DFT results

[PET-OMat-S (machine-learned potential)] nickel monocarbide (NiC) (space group Cmcm, No. 63): volume per atom = 8.3 Å³ per atom
[DFT-r2SCAN] Ba2Ca2SeSTe2 (space group P-1, No. 2), superlattice with a 2 + 2 repeat: volume per atom = 33.6 Å³ per atom